Computed values

| compound | space group | theory | atomic volume [Å³/atom] |
|---|---|---|---|
| BaCoSi2 | Cmcm | r2SCAN | 20.9 |
| PaMnSi | No. 62 | r2SCAN | 18.0 |